{"compound": "Cl⁺ fragment ion production via e⁻ + IrF2Cl → IrF2 + Cl⁺ + 2e⁻ in the gas phase", "method": "r2SCAN-D4//ωB97X-D3(BJ)", "remark": "not checked against measurements", "reaction threshold energy from thermochemistry at 0 K [eV]": 16.07}
{"compound": "single Cu adatom at a close-packed Cu(100) step with Ni occupying half of the edge sites in alternation", "method": "transition-state theory on r2SCAN+rVV10", "remark": "this method missed its lab check on barriers; the added element's arrangement is assumed; the prefactor is assumed, and may be tenfold off", "single-path rate of adatom descent at the step via atomic exchange at 25 °C [s⁻¹]": 40, "single-path rate of adatom descent at the step via atomic exchange at 100 °C [s⁻¹]": 6400, "single-path rate of adatom descent at the step via atomic exchange at 250 °C [s⁻¹]": 2.1e+06, "single-path rate of adatom descent at the step via atomic exchange at 400 °C [s⁻¹]": 5.2e+07}
{"compound": "hydrogen-terminated Si(111) surface", "system": "reaction AsH3(g) + H* → AsH2* + H2(g) (exchange with a surface group; the two bonds swap partners) at a surface Si atom, periodic cell with a 1.15 nm² cross section", "method": "HSE06-D3(BJ)//r2SCAN+rVV10 with a ωB97M-V cluster correction", "remark": "not checked against measurements", "barrier height ΔE‡ referenced to the adsorbed reactant state [eV]": 2.31, "barrier height measured from the separated reactants [eV]": 2.11, "E_a,rev (from adsorbed products) [eV]": 2.61, "overall activation energy (maximum energy increase from any state to any later state, including desorption) [eV]": 2.31}
{"compound": "disordered RuO2 layer on Ru(0001), with 3.8 OH per nm² (a model of ruthenium's native oxide)", "system": "inhibitor layer of acetic acid (bound by AcOH + OH* → C2H3O2* + H2O), lateral cell area: 1.57 nm²", "method": "r2SCAN+rVV10", "remark": "this method missed its lab check on layers' densities and losses; its electronic state is in doubt; one patch of a glass that a learned potential made; sensitive to the site", "reaction energy per added molecule from 1.3 to 1.9 per nm² [eV]": -0.54, "reaction energy per added molecule from 1.9 to 2.5 per nm² [eV]": -0.36, "reaction energy per added molecule from 2.5 to 3.2 per nm² [eV]": -0.43}